Computed values

Task: estimate the DFT (r2SCAN) result for MnAl3 (I4/mmm).
Answer: EFG V_zz (Mn) -1.33 ×10²¹ V/m², η of the EFG at Mn 0.00, modulus of the manganese nuclear quadrupole coupling e²Qq/h 10.6 MHz and maximum manganese nuclear quadrupole resonance (NQR) frequency 3.18 MHz

Task: estimate the DFT (r2SCAN) result for Sc₆AuP₂Se₃ (C2/m).
Answer: EFG V_zz (P) 0.29 ×10²¹ V/m² and η of the EFG at P 0.67

Task: estimate the r2SCAN+rVV10 result for C₆H₃ClN₂O₄ (P2₁/c).
Answer: EFG V_zz (Cl) 35.9 ×10²¹ V/m², η of the EFG at Cl 0.19, modulus of the chlorine nuclear quadrupole coupling e²Qq/h 70.9 MHz and maximum chlorine nuclear quadrupole resonance (NQR) frequency 35.7 MHz

Q: What does r2SCAN+rVV10 give for Li2ScGaBr6 (R3)?
A: The EFG V_zz (Sc) is 0.108 ×10²¹ V/m², the η of the EFG at Sc is 0.00, the modulus of the scandium nuclear quadrupole coupling e²Qq/h is 0.575 MHz, the maximum scandium nuclear quadrupole resonance (NQR) frequency is 0.123 MHz, the EFG V_zz (Ga) is 0.80 ×10²¹ V/m² and the η of the EFG at Ga is 0.00.

Q: What does DFT (r2SCAN) give for Sc₂RuPdGa₄ (Amm2)?
A: The EFG V_zz (Ru) is 2.14 ×10²¹ V/m², the η of the EFG at Ru is 0.25, the modulus of the ruthenium nuclear quadrupole coupling e²Qq/h is 23.8 MHz, the maximum ruthenium nuclear quadrupole resonance (NQR) frequency is 7.06 MHz, the EFG V_zz (Pd) is 7.23 ×10²¹ V/m² and the η of the EFG at Pd is 0.22.

Q: What does DFT (r2SCAN) give for YCrRh₄Ga₂ (P4/mmm)?
A: The EFG V_zz (Rh) is 0.81 ×10²¹ V/m² and the η of the EFG at Rh is 0.79.

Task: estimate the DFT (r2SCAN) result for YPuAs₂ (R-3m).
Answer: EFG V_zz (Y) -0.40 ×10²¹ V/m², η of the EFG at Y 0.64, EFG V_zz (As) 0.60 ×10²¹ V/m², η of the EFG at As 0.47, modulus of the arsenic nuclear quadrupole coupling e²Qq/h 4.49 MHz and maximum arsenic nuclear quadrupole resonance (NQR) frequency 2.32 MHz

Q: What does DFT (r2SCAN) give for Ti₃Mn (Cmcm)?
A: The EFG V_zz (Mn) is -1.56 ×10²¹ V/m², the η of the EFG at Mn is 0.93, the modulus of the manganese nuclear quadrupole coupling e²Qq/h is 12.4 MHz and the maximum manganese nuclear quadrupole resonance (NQR) frequency is 3.33 MHz.

Q: What does r2SCAN+rVV10 give for SrCaMnSe₃ (Pnma)?
A: The EFG V_zz (Sr) is -2.92 ×10²¹ V/m², the η of the EFG at Sr is 0.12, the modulus of the strontium nuclear quadrupole coupling e²Qq/h is 21.6 MHz, the maximum strontium nuclear quadrupole resonance (NQR) frequency is 3.59 MHz, the EFG V_zz (Ca) is -0.78 ×10²¹ V/m² and the η of the EFG at Ca is 0.77.

Q: What does DFT (r2SCAN) give for ScPd₅Au₂ (Pbam)?
A: The EFG V_zz (Sc) is 1.05 ×10²¹ V/m², the η of the EFG at Sc is 0.35, the modulus of the scandium nuclear quadrupole coupling e²Qq/h is 5.57 MHz and the maximum scandium nuclear quadrupole resonance (NQR) frequency is 1.18 MHz.

Task: estimate the DFT (r2SCAN) result for Zr₄CoSi (I422).
Answer: EFG V_zz (Zr) 8.65 ×10²¹ V/m², η of the EFG at Zr 0.61, modulus of the zirconium nuclear quadrupole coupling e²Qq/h 36.8 MHz, maximum zirconium nuclear quadrupole resonance (NQR) frequency 10.4 MHz, EFG V_zz (Co) -1.63 ×10²¹ V/m² and η of the EFG at Co 0.09

Task: estimate the DFT (r2SCAN) result for La₂Pd₆AlB (R-3m).
Answer: EFG V_zz (La) 0.42 ×10²¹ V/m², η of the EFG at La 0.00, modulus of the lanthanum nuclear quadrupole coupling e²Qq/h 2.12 MHz, maximum lanthanum nuclear quadrupole resonance (NQR) frequency 0.453 MHz, EFG V_zz (Pd) 9.80 ×10²¹ V/m² and η of the EFG at Pd 0.87

Q: What does r2SCAN+rVV10 give for BeTe (P-3m1)?
A: The EFG V_zz (Be) is 0.057 ×10²¹ V/m², the η of the EFG at Be is 0.00, the modulus of the beryllium nuclear quadrupole coupling e²Qq/h is 0.073 MHz, the maximum beryllium nuclear quadrupole resonance (NQR) frequency is 0.036 MHz, the EFG V_zz (Te) is 2.81 ×10²¹ V/m² and the η of the EFG at Te is 0.00.

Q: What does DFT (r2SCAN) give for Pt₃Ga₂Ge (P2₁/m)?
A: The EFG V_zz (Ge) is 9.62 ×10²¹ V/m², the η of the EFG at Ge is 0.45, the modulus of the germanium nuclear quadrupole coupling e²Qq/h is 45.6 MHz and the maximum germanium nuclear quadrupole resonance (NQR) frequency is 7.47 MHz.

Q: What does DFT (r2SCAN) give for Mg₂HfO₄ (C2/m)?
A: The EFG V_zz (Mg) is -1.32 ×10²¹ V/m², the η of the EFG at Mg is 0.98, the modulus of the magnesium nuclear quadrupole coupling e²Qq/h is 6.33 MHz, the maximum magnesium nuclear quadrupole resonance (NQR) frequency is 1.68 MHz, the EFG V_zz (Hf) is 32.4 ×10²¹ V/m² and the η of the EFG at Hf is 0.57.

Task: estimate the DFT (r2SCAN) result for CuAu₄Zn₂Sn (R-3m).
Answer: EFG V_zz (Cu) -0.44 ×10²¹ V/m², η of the EFG at Cu 0.00, modulus of the copper nuclear quadrupole coupling e²Qq/h 2.33 MHz, maximum copper nuclear quadrupole resonance (NQR) frequency 1.16 MHz, EFG V_zz (Zn) 4.31 ×10²¹ V/m² and η of the EFG at Zn 0.00

Task: estimate the r2SCAN+rVV10 result for C₁₈H₁₃BrS (P-1).
Answer: EFG V_zz (S) -25.3 ×10²¹ V/m², η of the EFG at S 0.70, modulus of the sulfur nuclear quadrupole coupling e²Qq/h 42.4 MHz, maximum sulfur nuclear quadrupole resonance (NQR) frequency 22.9 MHz, EFG V_zz (Br) 74.5 ×10²¹ V/m² and η of the EFG at Br 0.16

Q: What does DFT (r2SCAN) give for PaSnN (P4/nmm)?
A: The EFG V_zz (Sn) is -18.0 ×10²¹ V/m², the η of the EFG at Sn is 0.00, the EFG V_zz (N) is 0.19 ×10²¹ V/m², the η of the EFG at N is 0.00, the modulus of the nitrogen nuclear quadrupole coupling e²Qq/h is 0.095 MHz and the maximum nitrogen nuclear quadrupole resonance (NQR) frequency is 0.071 MHz.

Q: What does DFT (r2SCAN) give for Li₄Dy₃YS₈ (R-3m)?
A: The EFG V_zz (Y) is 1.03 ×10²¹ V/m² and the η of the EFG at Y is 0.00.

Task: estimate the DFT (r2SCAN) result for AgPN2 (I-42d).
Answer: EFG V_zz (Ag) 8.84 ×10²¹ V/m², η of the EFG at Ag 0.00, EFG V_zz (P) -0.46 ×10²¹ V/m², η of the EFG at P 0.00, EFG V_zz (N) 5.64 ×10²¹ V/m² and η of the EFG at N 0.56

Q: What does DFT (r2SCAN) give for Mg₂CoRuGe₂ (Ibam)?
A: The EFG V_zz (Ge) is -3.07 ×10²¹ V/m², the η of the EFG at Ge is 0.58, the modulus of the germanium nuclear quadrupole coupling e²Qq/h is 14.6 MHz and the maximum germanium nuclear quadrupole resonance (NQR) frequency is 2.36 MHz.

Task: estimate the r2SCAN+U result for LiCo(CO₃)(PO₄) (P2₁).
Answer: EFG V_zz (Li) 0.154 ×10²¹ V/m², η of the EFG at Li 0.64, modulus of the lithium nuclear quadrupole coupling e²Qq/h 0.149 MHz, maximum lithium nuclear quadrupole resonance (NQR) frequency 0.079 MHz, EFG V_zz (Co) -15.2 ×10²¹ V/m² and η of the EFG at Co 0.27

Q: What does DFT (r2SCAN) give for HfPd₆Ge (Cmmm)?
A: The EFG V_zz (Hf) is 9.34 ×10²¹ V/m², the η of the EFG at Hf is 0.95, the modulus of the hafnium nuclear quadrupole coupling e²Qq/h is 761 MHz, the maximum hafnium nuclear quadrupole resonance (NQR) frequency is 147 MHz, the EFG V_zz (Ge) is 4.16 ×10²¹ V/m² and the η of the EFG at Ge is 0.50.

Q: What does DFT (r2SCAN) give for Pd₈In₂Sn (Immm)?
A: The EFG V_zz (In) is -4.88 ×10²¹ V/m², the η of the EFG at In is 0.56, the modulus of the indium nuclear quadrupole coupling e²Qq/h is 91.0 MHz, the maximum indium nuclear quadrupole resonance (NQR) frequency is 14.8 MHz, the EFG V_zz (Sn) is 6.85 ×10²¹ V/m² and the η of the EFG at Sn is 0.59.